DFT results

AgPd5La2 (space group I4/mmm, no. 139) by DFT-r2SCAN => abs. cross section per particle volume (small sphere in water, 400–700 nm) 12 μm²/μm³, abs. cross section per particle volume (small sphere in water, 700–1350 nm) 3.2 μm²/μm³
Ga2CoMgLa (space group P4/mmm, no. 123) by DFT-r2SCAN => abs. cross section per particle volume (small sphere in water, 400–700 nm) 12 μm²/μm³, abs. cross section per particle volume (small sphere in water, 700–1350 nm) 4.7 μm²/μm³